DFT results

## α-quartz SiO2 (space group P3221), Mg on Si's site next to P on Si's site, in its lowest form at each charge
HSEsol results
remark: the supercell may bias an open shell's anisotropy; not checked against measurements
lowest principal elastic dipole moment at charge 0 (positive sign: defect expands the lattice): -1.3 eV
P$_{2}$ (q = 0), elastic dipole tensor eigenvalue with P$_{1}$ ≤ P$_{2}$ ≤ P$_{3}$ (positive for expansion): -1.1 eV
maximum eigenvalue of the elastic dipole tensor P$_{ij}$ for q = 0 (positive = expansive): 6.1 eV

## CO* → C* + O* on CO-precovered Ir(111) (3.9 CO/nm²), 1.03 nm² surface supercell
harmonic transition-state theory on RPBE//rev-vdW-DF2 results
log10 of the forward rate constant in s⁻¹ at 200 °C: -24.3
log10 of the forward rate constant in s⁻¹ at 300 °C: -18.0
log10 of the forward rate constant in s⁻¹ at 400 °C: -13.5
log10 of the reverse rate constant in s⁻¹ at 300 °C, per site at unit coverages: -3.2
common logarithm of the reaction probability per surface collision from the gas phase at 300 °C, layer blocking not included: -22.1

## IrCl3 adsorbed on Si-terminated IrSi(011) (axes b < a < c) carrying 7.6 preadsorbed Cl per nm², surface cell area 1.57 nm²
RPBE//rev-vdW-DF2 results
remark: the same calculation in rev-vdW-DF2 missed its lab check on clean surfaces; the layer rearranges into a higher form than its reference, and a lower one may exist; an adsorbed state may be short-lived
adsorption energy E$_{ads}$ (negative = bound): -0.20 eV

## gallium(III) nitride, Rh replacing Ga, charge state +2
r2SCAN + T-matrix results
remark: not checked against measurements; the defect's scattering is probably a little low; a charged defect's resonance can depend on the cell's size
frequency of the lowest phonon-scattering resonance, sharp or broad, determined from scattering phase shifts: 3.4 THz

## substitutional antimony on an tantalum site in a-Ta$_{4}$N$_{5}$, mean across local environments, one per site
PBEsol on r2SCAN geometries results
remark: not checked against measurements; a learned potential made the glass; some hops differ from the host atom's; other atoms move most in some hops; some hops don't start from their lowest state; sites were chosen for an easy hop of the host's atom
E$_{a}$(vacancy hop) − E$_{a}$(Ta self-hop), from barrier difference minus vacancy binding: -0.43 eV

## amorphous In-Ga oxide (In:Ga = 1:2), O atom (bonded to 1 In and 2 Ga; to 2 In and 1 Ga without the defect; 1.63 Å from the defect) at an O vacancy with one H 3.4 Å away (charge +1; as H on metal; the missing O was bonded to 1 In and 3 Ga; the metals nearest to the vacant site are Ga at 1.8 Å, Ga at 2.0 Å, Ga at 2.2 Å, In at 2.7 Å and Ga at 3.3 Å)
HSE06 on r2SCAN geometries results
remark: such values missed their lab check; a learned potential made the glass
NQCC C_Q for ¹⁷O: 3.68 MHz

## bare RuAl(110), ordered monolayer of the thiol C11H22S (R-SH → RS* + ½ H2, R = undec-10-enyl), 3.99 molecules per nm², 1 per cell
rev-vdW-DF2 results
remark: not checked against measurements; r2SCAN+rVV10's magnetism here may be an artefact
per-molecule reaction energy ΔE$_{r}$ (from the uncoated surface and gaseous reactant, ΔE$_{r}$ < 0 favorable): -3.01 eV
area-normalised energy of reaction between the uncoated substrate and the vapour (negative when exothermic): -12.0 eV/nm²
φ (uncoated substrate): 4.97 eV

## monoclinic hafnium dioxide, Sn replacing Hf paired with N replacing O, charge +2, spin 1/2, on the O site with 3 Hf at a mean 2.08 Å, about C1 symmetry, nucleus: Hf with 7 O at 2.05 to 2.26 Å, 3.06 Å from the atom with the most spin
HSE06 results
Voronoi spin population of the atom: 0.005 electrons
PAW-sphere p spin population of the atom: 0.001 electrons
d-projected spin magnetization within the atom's PAW sphere: 0.004 electrons

## a-GaZnO (Ga:Zn = 1:1), O atom (bonded to 2 Ga and 2 Zn; 3.21 Å from the defect) at an O vacancy (charge 0; the missing O was bonded to 2 Ga and 1 Zn; nearest metals Ga at 1.6 Å, Zn at 1.7 Å, Ga at 2.8 Å, Zn at 3.0 Å and Ga at 3.2 Å)
r2SCAN results
remark: such values missed their lab check; a learned potential made the glass
NQCC C_Q for ¹⁷O: 3.95 MHz
η (EFG): 0.80

## polar Pca2₁ phase of Hf$_{0.5}$Zr$_{0.5}$O$_{2}$ with 12.5 cat.% Al and 6.25 cat.% Mo, unstressed, one Hf$_{13}$Zr$_{13}$Al$_{4}$Mo$_{2}$O$_{64}$ special quasi-random structure, single-domain, long axis labelled 1, positive 3 along the polarization relative to the fluorite parent phase
r2SCAN results
remark: not checked against measurements
elastic modulus C44: 64 GPa
elastic modulus C55: 27 GPa
elastic modulus C66: 77 GPa

## aluminium nitride, missing Al atom paired with Hf replacing Al, charge -1, spin 1/2, about C1 symmetry, nucleus: Hf with 5 N at 1.93 to 2.54 Å, part of the defect, 4.3 Å from the atom with the most spin
DD-PBE0 on HSE06 geometries results
Voronoi spin population of the atom: 0.001 electrons

## InP (space group F-43m), O on P's site at the P core of the 30° Shockley partial, Burgers vector 1/6⟨112⟩, line along ⟨110⟩, glide plane (111), core structure: glide set, with its core atoms paired along the line, one defect per 16.7 Å of line
r2SCAN results
remark: this method missed its lab check in Si; includes the potential of a charged line, which depends on the cell
binding energy to the dislocation (positive = attractive) for a mid-gap Fermi level, charge state -1 at the core and +1 in the bulk: 1.03 eV
defect–dislocation interaction energy at defect charge q = +1, with attraction counted as positive: 0.49 eV

## perovskite PbTiO$_{3}$ with 6 Ti replaced by Zr in a supercell of 8 formula units, one quasirandom cell, stress-free, Cc space group, pseudocubic axes ordered a ≤ b ≤ c, monodomain, 0 K, strain fixed
r2SCAN+rVV10 with PBEsol's Born charges and ε∞ results
remark: this method missed its lab check; the cell is polar, so this may be a frozen ferroelectric's response
isotropic average of the static dielectric tensor: 95.2
static ε$_{r}$ (E ∥ a): 111
static dielectric tensor component ε$_{bb}$: 111
static dielectric constant along c: 63.1

## SiOₓ (amorphous, x = 1.75, cell formula Si$_{40}$O$_{70}$), reaction Si-Si + H2 → Si-H + H-Si of one molecule with one Si-Si bond, attack on Si bonded to 3 O and 1 Si at one representative 2.35 Å bond, displacing Si bonded to 3 O and 1 Si at 105°, 112° and 116° to the breaking bond
rev-vdW-DF2 on r2SCAN+rVV10 geometries results
remark: barely checked against measurements; the glass is a bond-switching model; other bonds change too; probably about 0.2 eV too low, to judge by coupled cluster on molecules
ΔE‡ (relative to the separated gas molecule and glass): 2.80 eV
activation energy E$_{a}$ from the lowest-energy pre-reaction state at the bond: 2.89 eV

## SiH$_{2}$I(ads) on Mo$_{3}$Si(110) (Si-term., 3.0 CO/nm² preadsorbed), 1.35 nm² surface supercell
optB88-vdW//rev-vdW-DF2 results
remark: the same calculation in rev-vdW-DF2 missed its lab check on clean surfaces; an adsorbed state may be short-lived
formation energy relative to SiH$_{4}$(g), HI(g) and H$_{2}$(g): -2.01 eV

## monoclinic P21/c HfO$_{2}$ co-doped with Y (3.12%) and V (3.12%) on the cation sublattice, unstressed, disorder represented by a single Hf$_{30}$YVO$_{64}$ quasirandom cell
HSE06 on r2SCAN+rVV10 geometries results
remark: not checked against measurements
computed energy gap (counting any defect levels): 2.89 eV

## Cr/Al(100) (single adatom)
transition-state theory on PBEsol with r2SCAN+rVV10's prefactor results
remark: the same calculation in r2SCAN+rVV10 missed its lab check on barriers; the prefactor is assumed, and may be tenfold off
exchange frequency per pathway with a surface atom at 25 °C: 2e+10 s⁻¹
exchange frequency per pathway with a surface atom at 100 °C: 6e+10 s⁻¹
exchange frequency per pathway with a surface atom at 250 °C: 2.1e+11 s⁻¹

## bond-breaking attack by aqueous HF, with H$_{3}$O⁺ present, on the Ti–O bond of the Ti-silicate model cluster Ti(OH)$_{3}$–OSi(OH)$_{3}$, via initial addition of the incoming ligand to the metal, 1 M etchant as a preformed complex, 3 added explicit waters
LC-ωPBE-D3(BJ)/SMD//B3LYP-D4 results
remark: this method missed its lab check; the change with temperature is unreliable; the metal has fewer neighbors than in many solids, so may react far more easily than its film; the metal may hold too few waters; ωB97M-V's barriers on metals are below measured ones; forms with a further bridge, which can be much lower, were left out
log10 of the pseudo-first-order Eyring rate constant per bond in s⁻¹ at 80 °C and 1 mol/L preassociated etchant: 8.3

## a-GaZnO (Ga:Zn = 5:1), O atom (bonded to 2 Ga and 1 Zn; 2.80 Å from the defect) at an O vacancy holding one H (charge +1; as H on metal; the missing O was bonded to 3 Ga; nearest metals Ga at 1.7 Å, Ga at 1.8 Å, Ga at 2.6 Å, Ga at 3.3 Å and Ga at 3.4 Å)
r2SCAN results
remark: such values missed their lab check; a learned potential made the glass; includes a lasting rearrangement of the glass
NQCC C_Q for ¹⁷O: 5.73 MHz
η (EFG): 0.34

## H_fcc/Ru(0001) at θ_H = 1, C atom (in a molecule with no bond to the surface; bonded to 3 H and Si; one of 2 alike) of intact adsorbed SiMe2(NMe2)2, θ = 0.99 nm⁻²
RPBE ΔSCF on r2SCAN+rVV10 geometries results
remark: its lab check passed, but had no case like this; at best metastable, as a reacted form is lower; the hole is probably overscreened in this small cell; a charge-transfer final state, so the main line may lie higher
binding energy of the C 1s photoemission line (zero at the Fermi level, calibrated using one measured line): 284.64 eV

## loss of one H atom from adsorbed CH$_{3}$CH$_{2}$CH$_{2}$CH$_{3}$ to the Co/Si-terminated CoSi$_{2}$(110) surface, leaving CH$_{3}$CH$_{2}$CH$_{2}$CH$_{2}$* and H*
optB88-vdW//rev-vdW-DF2 results
remark: not checked against measurements
reaction energy at infinite separation of the adsorbed species: 0.06 eV

## a-InGaZnO (In:Ga:Zn = 2:1:1), O atom (bonded to 3 In; 3.94 Å from the defect) at an O vacancy with one H 3.7 Å away (charge -1; as H on metal; the missing O was bonded to 1 In, 1 Ga and 1 Zn; the metals nearest to the vacant site are In at 2.2 Å, In at 2.6 Å, Ga at 3.3 Å, Zn at 3.6 Å and Ga at 3.8 Å)
HSE06 on r2SCAN geometries results
remark: such values missed their lab check; a learned potential made the glass; it may ionize in a larger cell; metals trap two of the electrons, and in HSE06 such forms are almost never as stable as charge +1; includes a lasting rearrangement of the glass
NQCC C_Q for ¹⁷O: 2.93 MHz

## SiO$_{2}$ on strained Si$_{0.75}$Ge$_{0.25}$(110), lattice-matched in-plane to Si, Si dangling bond (backed by three Si, a centre of the Pb family) with B in place of the Si near the interface, 0.8 Å from interface 2 on the Si$_{0.75}$Ge$_{0.25}$ side
HISS results
remark: one site in one model; the same calculation in HSE06 missed its lab check
0/-1 trap level above the Si$_{0.75}$Ge$_{0.25}$ valence band edge: 1.12 eV

## a-InGaZnO (In:Ga:Zn = 2:3:1), O atom (bonded to 3 In; 2.73 Å from the defect) at interstitial H (charge -1; as H on metal; nearest metals Ga at 1.5 Å, Ga at 2.5 Å, Ga at 2.7 Å, In at 2.9 Å and In at 3.2 Å)
r2SCAN results
remark: such values missed their lab check; a learned potential made the glass; usually not the lowest form at this charge
NQCC C_Q for ¹⁷O: 6.06 MHz
η (EFG): 0.32